Computed values

Crystal	Symmetry	System	Theory	Result
BaMn2Ge2	I4/mmm	-2% biaxial strain in the (001) plane	GGA-PBEsol	E_strain 4.783 meV atom⁻¹; mean in-plane stress (negative in compression) -1.898 GPa
BaMgF4	Cmcm	+3% uniaxial strain along [010]	MACE-MPA-0 (machine-learned potential)	E_strain 2.191 meV atom⁻¹; applied uniaxial stress (σ > 0 for tension) 1.521 GPa
ordered In₀.₇₅Ga₀.₂₅As	Amm2	+1.5% biaxial strain in the (001) plane	r2SCAN50	E_strain 6.154 meV atom⁻¹; mean in-plane stress (negative in compression) 2.167 GPa
Ag₄Ba₂CuGe₃	P4̄m2	+1.5% biaxial strain in the (001) plane	vdW-DF2	E_strain 2.092 meV atom⁻¹; mean in-plane stress (negative in compression) 0.717 GPa
Hf₂PtS₂Se₄	Cm	-2% uniaxial strain along [001]	rev-vdW-DF2	E_strain 0.659 meV atom⁻¹; applied uniaxial stress (σ > 0 for tension) -0.416 GPa
ordered AsGaS₁.₅Te₁.₅	R3m	-0.5% biaxial strain in the (0001) plane	rev-vdW-DF2	E_strain 0.403 meV atom⁻¹; mean in-plane stress (negative in compression) -0.562 GPa
titanium trisulfide (TiS₃)	P2₁/m	+3% shear strain between [010] and [001]	SCAN+rVV10	E_strain -0.034 meV atom⁻¹; τ 0.846 GPa
Cs₂H₆Si	Fm3̄m	+2% uniaxial strain along [001], other dimensions held	DFT-LDA	E_strain 0.486 meV atom⁻¹; applied uniaxial stress (σ > 0 for tension) 0.688 GPa